With HSE06 ΔSCF on r²SCAN+rVV10 geometries, we obtain for a Cl atom (in Cl2HOZr; bonded to Zr; accepting an H bond from O; one of 2 alike) of the adsorbed product of the step O-ZrCl3* + H2O → O-ZrCl2(OH)* + HCl (earlier: ZrCl4 binds at O-H and loses Cl as HCl) on amorphous InGaZnO4 bearing 6.9 OH groups per square nanometer (adsorption density 0.86 nm⁻²) (remark: not checked against measurements; one small patch, and a learned potential made the glass; the surface is metastable, as it has a lower form; the product may have lower forms) a core-level Cl 2p3/2 binding-energy shift (relative to Cl bonded to Zr in gaseous ZrCl4) of -3.08 eV.